Simulation summary

Compound & Symmetry & Case & Method & Calculated bandgap [eV] \\
\hline
Ti$_{2}$RuB$_{2}$ & No. 127 & - & HSE06 & 0.00 \\
ordered InP$_{0.8}$As$_{0.2}$ & No. 82 & - & HSE06 & 1.17 \\
Ni$_{2}$AuZn$_{3}$ & No. 123 & using the Ni$_{2}$AuCu$_{3}$ cell parameters & HISS & 0.00 \\
Y3ZnAl3Si2 & P-62m & - & r2SCAN & 0.00 \\
Cs$_{2}$SN$_{2}$ & No. 166 & - & HSE06 & 2.15 \\
K3Cu3P2 & R-3m & - & HSE06 & 2.09 \\
Pb$_{3}$Bi$_{2}$Te$_{6}$ & No. 166 & - & r²SCAN+rVV10 & 0.86 \\
W$_{6}$AlGa$_{2}$C$_{3}$ & No. 8 & - & HSE06 & 0.00 \\
RbMgScCl$_{6}$ & No. 149 & - & DD-PBE0 & 7.94 \\
PbCd$_{2}$S$_{3}$ & No. 44 & uniaxially strained by +4.5% along [001], zero transverse strain & HSE06 & 2.58 \\
CaNiZnAl$_{2}$ & No. 107 & using the SrNiZnAl$_{2}$ cell parameters & PBEsol+SOC & 0.00 \\
TiRh5 & Cmmm & at 10 GPa & HSE06 & 0.00 \\